{"compound": "ordered Hf0.5Zr0.5O2", "space_group": "P-1, triclinic", "system": "substitutional C on the Zr site (C_Zr), chemically ordered alloy", "method": "DD-RSH-CAM", "remark": "the carriers may be the host's own; a charge may not be stable", "trap level E_t − E_v (4+/3+) [eV]": 0.95, "trap depth E_c − E_t (4+/3+) [eV]": 5.57}
{"compound": "vacancy of S beside a vacancy of S across the layer in free-standing monolayer GeS (puckered)", "method": "r2SCAN+rVV10 + SOC", "remark": "such values missed their lab check", "trap level E_t − E_v (1+/0) [eV]": 0.17, "trap depth E_c − E_t (1+/0) [eV]": 1.79, "(+1/0) charge transition level relative to the vacuum level [eV]": -5.17, "trap level E_t − E_v (0/1−) [eV]": 1.54, "trap depth E_c − E_t (0/1−) [eV]": 0.42, "(0/-1) charge transition level relative to the vacuum level [eV]": -3.80}
{"compound": "interstitial Ru in amorphous La2O3", "system": "averaged over the lowest-energy site in each cell", "method": "r2SCAN+rVV10 on r2SCAN geometries", "remark": "not checked against measurements; a learned potential made the glass; charge or spin leaves the guest in some cells", "trap level E_t − E_v (0/1−) [eV]": 3.12}
{"compound": "monoclinic HfO2", "space_group": "P21/c", "system": "C on O's site, on the O site with 3 Hf neighbours at a mean 2.08 Å, net spin 0 μB at charge +4 and 1 μB at charge +3, in a metastable form at charge +4", "method": "DD-r2SCAN", "remark": "it has rearranged away from the named sites", "trap level E_t − E_v (4+/3+) [eV]": 2.76, "trap depth E_c − E_t (4+/3+) [eV]": 3.82}
{"compound": "wurtzite InN", "space_group": "P63mc", "system": "interstitial O", "method": "HSE06 hybrid DFT", "remark": "an unsure finite-size correction; a charge may not be stable; a lower state may be missing; this method missed its lab check", "trap level E_t − E_v (2+/1+) [eV]": 0.03, "trap depth E_c − E_t (2+/1+) [eV]": 0.65}
{"compound": "Ni adatom on free-standing monolayer 2H-MoSe2", "method": "dielectric-dependent range-separated hybrid r2SCAN", "remark": "such values missed their lab check", "trap level E_t − E_v (1+/0) [eV]": 0.53, "trap depth E_c − E_t (1+/0) [eV]": 1.91, "(+1/0) charge transition level relative to the vacuum level [eV]": -5.46}
{"compound": "zinc-blende indium monoantimonide", "space_group": "F-43m, cubic", "system": "substitutional B on the Sb site (B_Sb)", "method": "DD-RSH-CAM + a hydrogenic model with r2SCAN's band mass", "remark": "an unsure finite-size correction; spin-orbit coupling matters here, and is left out; this method missed its lab check", "trap level E_t − E_v (0/1−) [eV]": 0.02, "trap depth E_c − E_t (0/1−) [eV]": 0.42, "trap level E_t − E_v (1−/2−) [eV]": 0.07, "trap depth E_c − E_t (1−/2−) [eV]": 0.37}
{"compound": "tetragonal PbTiO3", "space_group": "P4mm", "system": "Ru on Pb's site", "method": "DD-RSH-CAM", "remark": "less sure for a partly filled d or f shell", "trap level E_t − E_v (1−/2−) [eV]": 2.88, "trap depth E_c − E_t (1−/2−) [eV]": 1.00}
{"compound": "substitutional N on the O site in amorphous In-Ga-O (In:Ga = 1:5)", "system": "on a threefold-coordinated O site with Ga neighbors at 1.83, 1.95 and 1.95 Å in the pristine host", "method": "r2SCAN meta-GGA", "remark": "a learned potential made the glass; not checked against measurements, and a related check on crystals missed; one site in one model", "trap level E_t − E_v (1+/1−) [eV]": 1.50}
{"compound": "4H-carborundum", "space_group": "P6_3mc, hexagonal", "system": "O interstitial (O_i), minimum-energy configuration at every charge state", "method": "HSE06 hybrid DFT", "remark": "not checked against measurements", "trap level E_t − E_v (0/2−) [eV]": 2.49, "dε(0/-2)/dP, referenced to the VBM [meV/GPa]": 1, "d[E_C − ε(0/-2)]/dP [meV/GPa]": 1}
{"compound": "tetraboron carbide", "space_group": "Cm, monoclinic", "system": "substitutional Cl on the C site (Cl_C), 2a site, CN = 4 (B), d_avg = 1.56 Å", "method": "DD-RSH-CAM", "trap level E_t − E_v (3+/2+) [eV]": 0.75, "trap depth E_c − E_t (3+/2+) [eV]": 3.26, "trap level E_t − E_v (2+/1+) [eV]": 1.23, "trap depth E_c − E_t (2+/1+) [eV]": 2.78, "trap level E_t − E_v (1+/0) [eV]": 2.26, "trap depth E_c − E_t (1+/0) [eV]": 1.76}
{"compound": "an adatom of Sn on free-standing monolayer SnO", "method": "rev-vdW-DF2", "remark": "such values missed their lab check", "trap level E_t − E_v (2+/1+) [eV]": -0.24, "trap depth E_c − E_t (2+/1+) [eV]": 3.28, "(+2/+1) charge transition level relative to the vacuum level [eV]": -5.82, "trap level E_t − E_v (1+/0) [eV]": 1.26, "trap depth E_c − E_t (1+/0) [eV]": 1.78, "(+1/0) charge transition level relative to the vacuum level [eV]": -4.32}
{"compound": "zinc-blende InP", "space_group": "F-43m", "system": "Li on In's site, net spin 1 μB at charge -1 and 0 μB at charge -2", "method": "DD-r2SCAN", "trap level E_t − E_v (1−/2−) [eV]": 0.36, "trap depth E_c − E_t (1−/2−) [eV]": 1.11}
{"compound": "vacancy of B beside an adatom of H in free-standing monolayer h-BN", "method": "rev-vdW-DF2", "remark": "such values missed their lab check", "trap level E_t − E_v (0/1−) [eV]": 1.42, "(0/-1) charge transition level relative to the vacuum level [eV]": -4.55}
{"compound": "free-standing monolayer 2H-WSe2 with a vacancy on the W site and an adjacent adsorbed H atom", "method": "r2SCAN+rVV10", "remark": "such values missed their lab check", "trap level E_t − E_v (1+/0) [eV]": 0.09, "trap depth E_c − E_t (1+/0) [eV]": 1.61, "(+1/0) charge transition level relative to the vacuum level [eV]": -5.25, "trap level E_t − E_v (0/1−) [eV]": 0.99, "trap depth E_c − E_t (0/1−) [eV]": 0.71, "(0/-1) charge transition level relative to the vacuum level [eV]": -4.36}
{"compound": "interstitial Ba solute atom in hydrogen-containing amorphous silicon nitride (SiN:H, 20% H)", "system": "averaged over the lowest-energy site in each cell", "method": "DD-PBE0 on r2SCAN geometries", "remark": "not checked against measurements; the glass is a bond-switching model; the guest binds to a flaw of the glass in some cells", "trap level E_t − E_v (2+/0) [eV]": 2.99}
{"compound": "Cu dissolved interstitially in a-SiCN:H with 39% H", "system": "averaged over the lowest-energy site in each cell", "method": "DD-PBE0 on r2SCAN geometries", "remark": "not checked against measurements; the glass is a bond-switching model; an electronic state is unsure", "trap level E_t − E_v (2+/1+) [eV]": 0.25}
{"compound": "bixbyite yttrium(III) oxide", "system": "O self-interstitial (O_i), minimum-energy configuration at every charge state", "method": "DD-r2SCAN", "remark": "not checked against measurements", "trap level E_t − E_v (1+/0) [eV]": 1.42, "dε(+1/0)/dP, referenced to the VBM [meV/GPa]": -8, "d[E_C − ε(+1/0)]/dP [meV/GPa]": 38}
{"compound": "free-standing 2H-MoS2 ML with Nb at one Mo site and an H atom adsorbed beside it", "method": "r2SCAN+rVV10", "remark": "the same atoms are lower as another defect; such values missed their lab check", "trap level E_t − E_v (0/1−) [eV]": 1.99, "trap depth E_c − E_t (0/1−) [eV]": -0.23, "(0/-1) charge transition level relative to the vacuum level [eV]": -4.17}
{"compound": "rhombohedral perovskite lanthanum aluminum oxide", "system": "F–H complex (F_O–H_i), minimum-energy configuration at every charge state", "method": "HSE06 hybrid DFT", "remark": "the pair may not be bound; not checked against measurements", "trap level E_t − E_v (2+/0) [eV]": 3.85}
{"compound": "alpha-quartz silicon(IV) oxide", "space_group": "P3_221, trigonal", "system": "As–H complex (As_Si–H_i), net spin moment: 0 μB for charge +2, 1 μB for charge +1", "method": "r2SCAN meta-GGA", "remark": "it has rearranged away from the named sites; one charge is never the lowest (negative U); the pair isn't bound at some charges; this method missed its lab check", "trap level E_t − E_v (2+/1+) [eV]": 1.85, "trap depth E_c − E_t (2+/1+) [eV]": 4.76}
{"compound": "wurtzite gallium mononitride", "system": "substitutional Sb on the N site (Sb_N), minimum-energy configuration at every charge state", "method": "HSE06 hybrid DFT", "remark": "the spin is unsure; not checked against measurements", "trap level E_t − E_v (2+/1+) [eV]": 0.57, "dε(+2/+1)/dP, referenced to the VBM [meV/GPa]": 0, "d[E_C − ε(+2/+1)]/dP [meV/GPa]": 38}
{"compound": "wurtzite AlN", "space_group": "P63mc", "system": "Zr on Al's site, net spin 1 μB at charge 0 and 2 μB at charge -1", "method": "HISS", "remark": "this method missed its lab check", "trap level E_t − E_v (0/1−) [eV]": 5.82, "trap depth E_c − E_t (0/1−) [eV]": 0.79}
{"compound": "bixbyite indium sesquioxide", "space_group": "Ia-3, cubic", "system": "vacancy–H complex (V_O–H_i), net spin moment: 0 μB for charge +3, 1 μB for charge +2", "method": "DD-r2SCAN", "remark": "one charge is never the lowest (negative U); the pair isn't bound at some charges", "trap level E_t − E_v (3+/2+) [eV]": 2.79, "trap depth E_c − E_t (3+/2+) [eV]": 0.73}